DFT results

1. InGa6Al [Amm2]: DFT-r2SCAN Drude plasma energy ħΩ_p 10.12 eV, rms electron group velocity at EF 13.6 ×10⁵ m/s, bulk resistivity × electron mean free path 6.77 ×10⁻¹⁶ Ω m², lowest Drude plasma frequency 8.98 eV, largest intraband plasma frequency 10.82 eV, figure of merit ρλ along the optimal transport axis 5.96 ×10⁻¹⁶ Ω m²
2. AuLaCaSe3 [Cmcm]: r2SCAN+rVV10 electron band mass 0.33 m₀
3. YAg(CO3)2 [C2/c]: GW (G0W0 from r2SCAN) computed Eg 6.01 eV
4. La2SiO5 [P21/c]: DFT-r2SCAN mean atoms-in-molecules (AIM) charge on La 2.20 e, mean atoms-in-molecules (AIM) charge on Si 3.30 e, mean atoms-in-molecules (AIM) charge on O -1.54 e
5. V4Cu3O12 [Cm]: DFT-HSE06 computed smallest direct gap 0.86 eV
6. EuCuSeF [P4/nmm]: DFT-r2SCAN m*_DOS (electrons) 0.17 m₀, effective density of states in the conduction band at 300 K 1.7e+18 cm^-3, energy difference from the first conduction band to the next with the same spin 0.54 eV, energy separation to the opposite-spin conduction band minimum 0.37 eV, mh* (DOS) 44 m₀, 300 K effective density of valence-band states NV 7.4e+21 cm^-3
7. LaSr2Sb2 [P-3m1]: r2SCAN+rVV10 μ_La 0.05 μB, μ_Sr 0.04 μB
8. FeTlLiCl5 [C2/c]: r2SCAN+U+rVV10 hole effective mass along [010] 3.6 m₀, hole effective mass at 10° from [101] 5.0 m₀, hole effective mass at 8° from [10−1] 12 m₀
9. V4MnCu3O14 [P1]: r2SCAN+U V–O nearest-neighbor distance 1.65 Å, Cu–O nearest-neighbor distance 1.89 Å, Mn–O nearest-neighbor distance 2.02 Å
10. Sc2Ba2Ge2O [I4/mmm]: DFT-HSE06 computed Eg 0.00 eV
11. RhSc3O [Cmcm]: DFT-r2SCAN orbital-resolved DOS at EF for Sc 3d (eV⁻¹ per Sc atom) 0.94, orbital-resolved DOS at EF for Rh 4d (eV⁻¹ per Rh atom) 0.48, orbital-resolved DOS at EF for O 2p (eV⁻¹ per O atom) 0.038
12. Pd5LaGe2 [Immm]: DFT-r2SCAN (remark: metallic, and in good metals electrons carry most of the heat) K/G 3.04, longitudinal speed of sound 4.52 km s⁻¹, S-wave velocity VS 2.16 km s⁻¹, vm 2.43 km s⁻¹, TD 277 K, κ_min 0.72 W m⁻¹ K⁻¹